DFT results

(101) MoPt3Cu2 surface (space group P4/mmm, no. 123), 10.7 Å film by r2SCAN+SOC (remark: doubtful: it includes the strain energy of another functional's geometry) → γ_surf 2.22 J/m2
B5N4P (space group Imm2, no. 44), substitutional silicon on the nitrogen site (Si(N)) (site 2 of 2), 1 in 20 by HSE06 → calculated widest band gap in the vicinity of the Fermi level 1.143 eV, calculated gap between the highest occupied and lowest unoccupied levels 0.000 eV
IrAgBi2O8 (space group P2/m) by HSE06 → electronic density of states near the Fermi level (within about 0.4 eV) 0.346 states/eV per atom
Fe3Ir (space group Pmmn), (100) surface, 6.0 Å film by HSE06 → magnetic moment 2.55 μB/atom
β-platinic oxide (space group Pnnm, no. 58), substitutional gallium on the platinum site (Ga(Pt)), 1 in 8 by LDA (remark: doubtful) → total magnetic moment per cell 0.003 μB, highest spin magnetic moment among all atomic sites 0.000 μB
(010) Ba6PdAg5 surface (space group Cmmm, no. 65), 16.7 Å film by HISS → calculated E_gap 0.00 eV
B2 IrAl (space group Pm-3m), Sc substituting for Ir, 6.25% Sc by TM → electronic density of states near the Fermi level (within about 0.4 eV) 0.410 states/eV per atom
(010) VNbO4 surface (space group Cmm2, no. 35), 10.0 Å film by HISS (remark: doubtful: it includes the strain energy of another functional's geometry) → γ_surf 0.73 J/m2
(010) SrPt2In2 surface (space group C2/m, no. 12), 8.8 Å film by HSE06 → electronic density of states near the Fermi level (within about 0.2 eV) 0.452 states/eV per atom
TaNbSn (space group I4mm, no. 107), neutral niobium-on-tantalum antisite defect (Nb(Ta)), 27-atom cell, from the pure elements by PBEsol → E_f -0.21 eV
K5CuBi2 (space group R-3m, no. 166) by PBEsol → E_f -0.29 eV per atom
InGaSbBi (space group I2_12_12_1, no. 24) by PBEsol → E_f -0.02 eV per atom